First-principles data

Q: What does HISS give for a zinc-on-gallium antisite defect in indium gallium zinc oxide (InGaZnO4) (P2/m) (with its cations ordered, net spin 2 μB at charge +1 and 1 μB at charge 0, in a metastable form at charge +1) (remark: from an extrapolated curve; such barriers missed their lab check, and real ones can be far lower)?
A: The electron capture barrier Eb (classical, CCD, initial charge state q = +1) is 0.90 eV, the non-radiative electron-capture barrier by Marcus theory, starting from charge state +1 is 1.18 eV, the hole capture barrier Eb (classical, CCD, initial charge state q = 0) is 0.09 eV and the activation barrier for capture of a hole at charge 0, Marcus model is 0.10 eV.

Task: estimate the HISS result for a substitutional rhodium impurity at the silicon site in β-trisilicon tetranitride (net spin 0 μB at charge +1 and 1 μB at charge 0) (remark: such barriers missed their lab check, and real ones can be far lower).
Answer: hole capture barrier Eb (classical, CCD, initial charge state q = 0) 0.14 eV and activation barrier for capture of a hole at charge 0, Marcus model 0.10 eV

Q: What does r²SCAN give for a hydrogen–selenium defect pair (H_i–Se_Si) in diamond cubic elemental silicon (net spin 0 μB at charge +1 and 1 μB at charge 0) (remark: depends on the cell's size; such barriers missed their lab check, and real ones can be far lower)?
A: The electron capture barrier Eb (classical, CCD, initial charge state q = +1) is 0.00 eV and the non-radiative electron-capture barrier by Marcus theory, starting from charge state +1 is 0.00 eV.

Task: estimate the HISS result for a vacancy of Hf in monoclinic HfO2 (P21/c) (net spin 1 μB at charge -1 and 0 μB at charge -2, in a metastable form at charge -1) (remark: one charge is never the lowest (negative U); such barriers missed their lab check, and real ones can be far lower).
Answer: electron capture barrier Eb (classical, CCD, initial charge state q = -1) 0.83 eV and non-radiative electron-capture barrier by Marcus theory, starting from charge state -1 0.76 eV

Task: estimate the r²SCAN result for a substitutional fluorine impurity at the carbon site in 4H-carborundum (P63mc) (on the quasi-cubic site of C, net spin 0 μB at charge +3 and 1 μB at charge +2, in a metastable form at charge +3) (remark: one charge is never the lowest (negative U); such barriers missed their lab check, and real ones can be far lower).
Answer: hole capture barrier Eb (classical, CCD, initial charge state q = +2) 0.00 eV and activation barrier for capture of a hole at charge +2, Marcus model 0.02 eV

Q: What does HSE give for a substitutional tellurium impurity at the oxygen site in monoclinic zirconium(IV) oxide (P21/c) (on the O site with 4 Zr neighbours at a mean 2.21 Å, net spin 1 μB at charge +3 and 0 μB at charge +2, in a metastable form at charge +2) (remark: it has rearranged away from the named sites; one charge is never the lowest (negative U); the host also self-traps holes; such barriers missed their lab check, and real ones can be far lower)?
A: The hole capture barrier Eb (classical, CCD, initial charge state q = +2) is 0.54 eV and the activation barrier for capture of a hole at charge +2, Marcus model is 0.31 eV.

Q: What does r²SCAN give for carbon in an interstitial position in corundum (aluminum(III) oxide) (net spin 0 μB at charge +4 and 1 μB at charge +3, in a metastable form at charge +3) (remark: the same atoms are lower as another defect; an unsure charge correction; one vibration describes it poorly; from an extrapolated curve; such barriers missed their lab check, and real ones can be far lower)?
A: The electron capture barrier Eb (classical, CCD, initial charge state q = +4) is 0.00 eV.

Q: What does HSE give for a hydrogen–magnesium defect pair (H_i–Mg_Si) in alpha-quartz silicon(IV) oxide (P3221) (net spin 0 μB at charge +1 and 1 μB at charge 0, in a metastable form at charge +1) (remark: it has rearranged away from the named sites; a lower electronic state was found; one vibration describes it poorly; from an extrapolated curve; such barriers missed their lab check, and real ones can be far lower)?
A: The electron capture barrier Eb (classical, CCD, initial charge state q = +1) is 0.18 eV.